[r2SCAN] RhPdGa2 (space group P4/mmm): imaginary part of the interband dielectric function at 3 eV = 13, imaginary part of the interband dielectric function at 5 eV = 7.0
[r2SCAN] Ca2MgZn3Al4 (space group P-4m2, tetragonal): imaginary part of the interband dielectric function at 3 eV = 17, imaginary part of the interband dielectric function at 5 eV = 4.2